amorphous phase of In-Ga-Zn-O with 1:1:2 cation stoichiometry, Ga atom (bonded to 4 O; 3.16 Å from the defect) at an O vacancy (charge +2; the missing O was bonded to 2 Ga and 1 Zn; nearest metals Ga at 2.1 Å, Zn at 2.4 Å, Zn at 3.1 Å, Ga at 3.2 Å and Zn at 3.5 Å) by LAK on r2SCAN geometries (remark: such values missed their lab check; a learned potential made the glass; the sign means little, as η is near 1) => ⁷¹Ga NMR quadrupolar coupling parameter C_Q 19.5 MHz
bare W(110), bis(acetylacetonato)dioxomolybdenum adsorbed, 1.48 nm² cell by transition-state theory on r2SCAN+rVV10 (remark: the adsorbed molecule has a nearly broken bond) => Arrhenius Ea for molecular desorption at 250 °C 6.33 eV, log10 A (s⁻¹), molecular desorption, 250 °C 21.8, lg(k_des/s⁻¹), molecular desorption, T = 150 °C -53.7, lg(k_des/s⁻¹), molecular desorption, T = 250 °C -39.2, lg(k_des/s⁻¹), molecular desorption, T = 350 °C -29.4, lg(k_des/s⁻¹), molecular desorption, T = 450 °C -22.4
amorphous ternary oxide containing indium and gallium in a mole ratio of 3 to 1, O atom (bonded to 4 In; 3.71 Å from the defect) at an O vacancy (charge +2; the missing O was bonded to 4 In; nearest metals In at 2.4 Å, In at 2.5 Å, In at 2.6 Å, In at 3.1 Å and In at 3.2 Å) by DFT (r2SCAN) (remark: not checked against measurements; a learned potential made the glass; includes a lasting rearrangement of the glass; without the cell's charged background, about 0.2 eV higher per unit of positive charge; with the core hole its sign may differ) => O 1s BE shift (initial state only) vs. mean O BE of the defect-free film -0.07 eV, initial-state chemical shift of the O 1s XPS binding energy from the same atom's defect-free value -0.42 eV
antiparallel-stacked heterobilayer of SnSe2 atop GaSe with the stacking sequence AbbA BaC, sites lettered from the bottom, anions in capitals, strained to a common lattice by HSE06 on r2SCAN+rVV10 geometries (remark: not checked against measurements) => valence-band maximum (VBM) energy referenced to the upper vacuum level, at a fraction 0.21 of the path from Γ to K -6.199 eV, layer 1 character of the valence-band maximum (bottom layer = 1) 86 %, layer 2 character of the valence-band maximum (bottom layer = 1) 14 %, CBM at M vs. vacuum (top surface) -5.047 eV, layer-projected weight of the conduction band minimum (CBM) on layer 1 from the bottom 2 %, layer-projected weight of the conduction band minimum (CBM) on layer 2 from the bottom 98 %
VSi2 [P6222], randomly placed V atoms on Si sites, 3.2 per 100 lattice sites, or 5% of the Si sites by DFT-PBEsol => minimum V–V nearest-neighbor distance 2.46 Å, d_min(V–Si) 2.45 Å, minimum Si–Si nearest-neighbor distance 2.44 Å
amorphous InGaZnO4, O atom (bonded to 1 In, 1 Ga and 2 Zn; 2.64 Å from the defect) at an O vacancy (charge +2; the missing O was bonded to 1 In and 2 Ga; nearest metals In at 2.1 Å, Ga at 2.6 Å, Ga at 2.7 Å, Ga at 2.8 Å and Zn at 3.0 Å) by DFT (r2SCAN) (remark: not checked against measurements; a learned potential made the glass; includes a lasting rearrangement of the glass; without the cell's charged background, about 0.2 eV higher per unit of positive charge; with the core hole its sign may differ) => O 1s BE shift (initial state only) vs. mean O BE of the defect-free film 0.78 eV, initial-state chemical shift of the O 1s XPS binding energy from the same atom's defect-free value 0.24 eV
beta-Si3N4 [P63/m, hexagonal], Fe dopant on a Si site, charge -2, 4 unpaired electrons, no free-carrier scattering, 1e20 defects/cm³ by PBEsol (partly with r2SCAN force constants) + T-matrix and Boltzmann transport (remark: the same calculation in r2SCAN missed its lab check on dopants that give free carriers; leaves out scattering by the defect's spin or reorientation; this method makes the pure crystal's conductivity far too high; sensitive to a small gap between the defect's levels) => average defect scattering rate of 2 THz phonons from mass contrast alone 0.17 ns⁻¹, average defect scattering rate of 3 THz phonons from mass contrast alone 1.2 ns⁻¹, average defect scattering rate of 4 THz phonons from mass contrast alone 3.2 ns⁻¹, average defect scattering rate of 6 THz phonons from mass contrast alone 32 ns⁻¹, average defect scattering rate of 8 THz phonons from mass contrast alone 38 ns⁻¹, average defect scattering rate of 12 THz phonons from mass contrast alone 33 ns⁻¹
aqueous Zr(OH)3-OZr(OH)3 + H3PO4 reaction (Zr–O cleavage, ZrO2 cluster model), 3 further explicit waters, etchant at 1 mol/L, a path on which the metal first binds the new group by r2SCAN-D4/SMD//B3LYP-D4 (remark: this method missed its lab check; no saddle was found, so a constrained structure stands in for it; includes the metal's uptake of water; the metal may hold too few waters; forms with a further bridge, which can be much lower, were left out) => TS4 Gibbs energy ΔG referenced to the separate reactants at 25 °C (Zr–O bond rupture) -70.1 kJ mol⁻¹
the gas-phase ion-pair formation e⁻ + IrO2(OH)2 → IrO2(OH)⁺ + OH⁻ + e⁻ by CCSD(T)//ωB97X-D3(BJ) (remark: not checked against measurements; some of this molecule's thresholds have a large triples correction) => 0 K thermochemical threshold energy 10.03 eV
polar orthorhombic ZrO2 (space group 29) with cation-site Ba at 3.12% and compensating O vacancies on 1.56% of the O sublattice, (001) film at +3% biaxial strain, one quasi-random Zr31BaO63 cell, single domain, axis 1 the long one and 3 along the polarization as counted from fluorite by r2SCAN+rVV10 (remark: not checked against measurements) => piezoelectric modulus d33,f of a laterally clamped film along the surface normal -8.67 pm/V
(2×2)-O/Ru(0001) (0.25 ML, hcp hollow), Hf atom (bonded to 10 C and 2 Cl, and to O of the surface) of intact adsorbed HfCp2Cl2, coverage 0.99 per nm² by r2SCAN on r2SCAN+rVV10 geometries => Hf Bader charge (ground state) 2.23 e, Bader charge on Hf in the core-hole state, including the charge of the hole 2.05 e, adsorbate's uptake of Bader electrons in response to core ionisation (overstates the charge transfer) 0.75
t-phase ZrO2 (P42/nmc) with 12.5% Er (cation-site basis) and 3.12% compensating O vacancies (O-site basis), stress-free, one quasi-random Zr28Er4O62 cell by r2SCAN+rVV10 => volume per cation site 33.79 Å^3
amorphous ternary oxide containing gallium and zinc in a mole ratio of 1 to 1, Zn atom (bonded to 4 O at 1.93 to 2.00 Å), defect-free, quenched sample 1 by HSE06 on r2SCAN geometries (remark: such values missed their lab check; a learned potential made the glass; the sign means little, as η is near 1) => ⁶⁷Zn quadrupolar coupling constant C_Q 7.6 MHz
In on Hf's site near the interface of amorphous HfO2 on amorphous InGaZn4O7, 5.8 Å into the amorphous HfO2 from interface 1, at a site bonded to 7 O by DFT (r2SCAN) (remark: one site in one model; shallow levels aren't counted) => most stable charge state over the full EF range of the a-InGaZn4O7 bandgap -1 e
monoclinic HfO2 (P21/c) alloyed with Al and Nb at 12.5% and 12.5% of the metal sites, respectively, stress-free, one quasi-random Hf24Al4Nb4O64 cell by DFT (r2SCAN) (remark: not checked against measurements) => one third of the trace of the optical dielectric tensor 4.65
a-Si:H with C_H = 10 at.% (simulation cell: H12Si108), one Ar atom by r2SCAN on r2SCAN+rVV10 geometries (remark: not checked against measurements; a learned potential made the glass) => insertion energy at the most favorable site (from the gas phase, negative when bound, median across 5 cells) 0.30 eV
reaction Ir(acac)2* → Ir(CH3C(O)CHC(CH2)O)(acac)* + H* on Si-terminated IrSi(011) (axes b < a < c), acac: acetylacetonate by rev-vdW-DF2 (remark: this method puts whole depositions too far uphill) => surface reaction energy ΔE, each adsorbate in its own cell -0.10 eV
Si(100)-(2×1), with one H on each dimer atom, recoil ejection of H from the surface, kick along the outward normal to the H atom, which has 1 H-Si bond to the surface and is outermost, 1.18 nm² cell at 0 K, one trajectory after a recoil of 3.724 eV by r2SCAN molecular dynamics => H rise (t = 2.13 fs) 0.53 Å, H rise (t = 4.9 fs) 1.05 Å, H rise (t = 9.02 fs) 1.56 Å, H rise (t = 14.83 fs) 2.06 Å
a-SiO2 slab with 4.1 surface OH per nm², reaction O-H* + AlMe2(OiPr) → O-AlMe2* + iPrOH (AlMe2(OiPr) = isopropoxodimethylaluminium) at a full inhibitor layer of (dimethylamino)trimethylsilane (bound by SiMe3(NMe2) + H* → SiC3H9* + C2H7N; 2.8 per nm²), 1.45 nm² cell by optB88-vdW//r2SCAN+rVV10 (remark: not checked against measurements; one patch of a glass that a learned potential made; the slab has a lower form) => ETS − E(separated reactants) -0.01 eV, activation energy from the adsorbed state 0.81 eV, energy of the adsorbed products relative to the separated reactants -0.65 eV, ΔE, separated reactants → separated products -0.37 eV
interstitial H near the interface of amorphous HfO2 on monolayer WSe2, 0.4 Å into the monolayer WSe2 from interface 1, bonded to 1 O at charge +1, bonded to 1 Hf at charge -1, Fermi level at the VBM of monolayer WSe2, against H2 molecules by r2SCAN+rVV10 (remark: one site in one model; not checked against measurements) => ΔHf (q = 0) 1.82 eV
atomic Cl adsorbed on hydroxylated monoclinic HfO2(-111), with 2.3 terminal OH, 2.3 bridging OH and 2.3 H2O per nm², coverage 0.76 per nm² by RPBE-D3//r2SCAN+rVV10 (remark: not checked against measurements) => E_slab+ads − E_slab − E_ads,free -1.11 eV, adsorption energy per half Cl2 molecule consumed, free Cl2 as reference 0.19 eV
polar o-phase ZrO2:Ge (12.5% of cations) with the Ge atoms clustered on neighbouring sites, stress-free, Zr28Ge4O64 cell by r2SCAN+rVV10 => Ge effective coordination number 5.8, mean bond length around Ge 1.923 Å, Zr effective coordination number 6.4, mean bond length around Zr 2.130 Å, O effective coordination number 3.1, mean bond length around O 2.095 Å
reaction [TiOCl2(H2O)3](aq) ⇌ [TiOCl2(OH)(H2O)2]⁻(aq) + H⁺(aq) by ωB97M-V/SMD//B3LYP-D4 with 12 explicit outer waters (remark: this method missed its lab check; the method's mean absolute error on like measurements is 1.6 log units) => pKa value at 25 °C 5.2, standard reaction free energy ΔG° at 25 °C 29.8 kJ mol⁻¹
layered hexagonal (held flat) AlN with Y on 16.7% of the cation sites, stress-free, one quasi-random Al40Y8N48 cell by DFT-PBEsol (remark: not checked against measurements) => a-axis lattice parameter 3.408 Å, unit-cell parameter c 4.357 Å
Al-doped rutile TiO2 with 2 Al replacing Ti and 1 O vacancy per 16 formula units, lowest arrangement found, (101) film at -1% biaxial strain, space group P1, the ideal rutile cell's axes by DFT (LDA) (remark: the same calculation in PBEsol on the r2SCAN+rVV10 structure missed its lab check; the rutile cell can't hold a distortion that may lower it; for one orientation of the dopants) => high-frequency dielectric constant along a 6.34, ion-clamped dielectric constant along b 6.31, optical permittivity ε∞ along c 7.70
the aqueous cleavage of the Si-N bond of Si(NH2)2(OH)-NHSiH3 (a cluster model of silicon nitride) by HF with acetic acid, 3 further explicit waters, etchant at 1 mol/L, its parts already together, associative path by r2SCAN-D4/SMD//B3LYP-D4 (remark: this method missed its lab check; in ωB97M-V/SMD it lies below a neighboring minimum, so is no barrier from that side) => relative free energy of the second transition structure (H transfer) at 25 °C, with the sum of the isolated reactants set to zero -58.7 kJ mol⁻¹
gas-phase dissociative electron attachment e⁻ + Ti(NEtMe) → Ti + NEtMe⁻ by r2SCAN-D4//ωB97X-D3(BJ) (remark: not checked against measurements; a ground state's spin is unsure) => 0 K thermochemical threshold energy 2.96 eV
amorphous phase of In-Ga-Zn-O with 4:1:1 cation stoichiometry, Zn atom (bonded to 5 O at 2.02 to 2.22 Å) (the higher in coupling of 2 such), defect-free, quenched sample 4 by LAK on r2SCAN geometries (remark: such values missed their lab check; a learned potential made the glass) => ⁶⁷Zn quadrupolar coupling constant C_Q 16.1 MHz
zinc- and silicon-codoped wurtzite AlN, with 8.33% and 8.33% of cation sites occupied, respectively, (0001) film at +3% biaxial strain, one quasi-random Al40Zn4Si4N48 cell, uniform polarization reversal through the layered hexagonal structure by r2SCAN+rVV10 (remark: not checked against measurements) => switching barrier Eb 249.1 meV per formula unit, ΔE(reversed − initial), same dopant site occupancy 0.9 meV per formula unit, Ps along c (ΔP/2) 122.9 μC cm⁻²
GaF3(01-12) at its fivefold site, reaction Ga* + 3 F* + 3 Si(CH3)3(OCH3)(g) → Ga vacancy + Ga(OCH3)3(g) + 3 SiF(CH3)3(g) at a top Ga atom (originally bonded to 5 F), 2.01 nm² cell by rev-vdW-DF2//r2SCAN+rVV10 (remark: r2SCAN+rVV10 missed its lab check on which materials etch) => energy of the overall reaction per atom removed 2.96 eV
intermediate complex in the ligand exchange TaCl5 + Al(CH3)3 → Ta(CH3)Cl4 + Al(CH3)2Cl in the gas phase, singlet, with both the old and the new bonds by ωB97X-D3(BJ) => entropy difference ΔS vs. free reactants (298 K, 1 bar) -185.6 J/(mol K), q_Hirshfeld (first reactant fragment) 0.01 e
dissociation step *CH3CCCCH2 → *CH3CC + *CH2C on the (110) facet of RhAl terminated by both Al and Rh by harmonic transition-state theory on rev-vdW-DF2 (remark: this method missed its lab check on barriers) => lg(k_fwd/s⁻¹) at 200 °C -0.5, lg(k_fwd/s⁻¹) at 300 °C 2.0, lg(k_fwd/s⁻¹) at 400 °C 3.7, log10 of the backward rate constant in site⁻¹ s⁻¹ at 300 °C and unit coverages 4.3